First-principles data

Formula	Symmetry	Theory	Electronic permittivity by r2SCAN	observed
Br2 In1 Tl1	R-3m	r²SCAN	5.37	-
Na2 O4 Ti1 Zn1	P2/c	r²SCAN	4.05	-
Cs2SnI4	I4/mmm	r²SCAN	5.62	-
hexagonal Na₃P	-	r²SCAN	6.40	-
Ag2 Cl2 Cs1 I1	P2₁/m	r²SCAN	3.52	-
Cs1 Te2 Y1	P6₃/mmc	r²SCAN	5.85	-
Ag1 Lu1 Se2	P2₁2₁2₁	r²SCAN	7.89	-
Ag2 S4 W1	I-42m	r²SCAN	5.97	-
Lu2 O7 Th2	Fd-3m	r²SCAN	4.37	-
NiPS	P21/c	r²SCAN	16.98	-
Cd1 K2 N12	C2/m	r²SCAN	2.65	-
Cl2 O5 Sc2 Sr3	I4/mmm	r²SCAN	3.62	-
Bi1 F3	Ama2	r²SCAN	3.31	-
Cs1 K2 O8 P2 Sc1	P-3m1	r²SCAN	2.85	-
matlockite (PbClF)	-	r²SCAN	4.36	-
Al1 Cl3 I1 K1	P2₁/c	r²SCAN	2.53	-
Al1 F5 Rb2	P4/mmm	r²SCAN	1.86	-
Be2 Ca1 N2	I4/mcm	r²SCAN	4.77	-
Zn₂SiO₄ phase II	-	r²SCAN	3.22	-
F1 Lu1 O1	R-3m	r²SCAN	3.31	-
La1 Lu2 Na1 O5	Cm	r²SCAN	3.79	-
O5 V2	C2/m	r²SCAN	4.20	O5 V2 (Pmmn): electronic permittivity 4
Cl1 O1 Tl1	Pmmn	r²SCAN	4.48	-
AlP3O9	P-3c1	r²SCAN	2.42	-